First-principles data

At the r2SCAN+rVV10 level, a-Hf0.67Si0.26Zr0.07O2 (remark: a learned potential made the glass) shows a Cahill-Pohl minimum thermal conductivity at 300 K of 0.89 W/(m K), a Cahill-Pohl minimum thermal conductivity at high temperature of 0.98 W/(m K), a longitudinal speed of sound of 4.64 km/s and a transverse speed of sound of 2.49 km/s.

According to DFT (r2SCAN), a-Ge48Se23Te21S8 (remark: a learned potential made the glass) has a static dielectric constant of 23.280.

According to r2SCAN+rVV10, amorphous Si50Mg27Y23 oxide (remark: a learned potential made the glass) has a density of 3.39 g/cm³.

At the r2SCAN with HSE06's shift level, a-Si0.74Y0.26O0.61N0.84 (remark: a learned potential made the glass) shows a theoretical Tauc gap of 4.502 eV and a refractive index at 633 nm of 1.946.